{"compound": "monoclinic ZrTa3Ir4Si4", "space_group": "Pm", "system": "substitutional Nb on the Ta site (next to 6 Ir, 5 Si and 4 Ta), 1/6 substitution", "method": "MACE-MPA-0 (machine-learned potential)", "energy of substitution [eV]": -0.16}
{"compound": "Ir3NiSi2", "space_group": "P-4m2", "system": "As substituting for Si, 1 in 8", "method": "SCAN+rVV10", "near-Fermi-level density of states (DOS, window half-width ≈ 0.4 eV) [states/eV per atom]": 0.562}
{"compound": "RhGaSe3", "system": "substitutional Zn on the Ga site in a sheet, 1/4 substitution", "method": "HSE06", "remark": "doubtful", "E_vac − E_F [eV]": 6.02}
{"compound": "Sn2S3Te", "system": "freestanding sheet", "method": "HSE06", "calculated maximum gap around the Fermi energy [eV]": 1.279, "calculated occupied-unoccupied gap [eV]": 1.279}
{"compound": "monoclinic Y2NiSi2", "space_group": "C2/m", "system": "(001) surface, t_film = 8.8 Å", "method": "LDA", "calculated band gap [eV]": 0.00}
{"compound": "trigonal Rb2HfF6", "space_group": "P-3m1", "method": "GGA-PBEsol", "E_f [eV atom⁻¹]": -3.47}
{"compound": "monoclinic La2Ir2Au", "space_group": "P2/m", "method": "MACE-MPA-0 (machine-learned potential)", "cell volume per atom [Å3/atom]": 23.9}
{"compound": "monoclinic Si2SeS", "space_group": "C2", "method": "HSE06", "remark": "doubtful: it includes the strain energy of another functional's geometry", "mixing enthalpy with respect to C2/m SiS and C2/m SiSe [meV atom⁻¹]": 0.600}
{"compound": "C14 Laves phase ScTc2", "space_group": "P6_3/mmc", "system": "(10-10) surface, t_film = 4.5 Å", "method": "LDA", "E_vac − E_F [eV]": 3.43}
{"compound": "Ir3Co", "system": "(100)-cut slab, roughly 8 Å in thickness, outermost Co sites occupied by Ni", "method": "r²SCAN", "total magnetic moment per atom [μ_B/atom]": 0.60}
{"compound": "monoclinic ZrCrTa2C4", "space_group": "C2/m", "method": "GGA-PBEsol", "remark": "doubtful: it relaxed to a cell whose proportions differ from the given one's by over 8%", "cell volume per atom [Å3/atom]": 10.9}
{"compound": "monoclinic BaMoO4", "space_group": "P2_1/m", "system": "(001) surface, t_film = 14.9 Å", "method": "GGA-PBEsol", "E_vac − E_VBM [eV]": 5.66}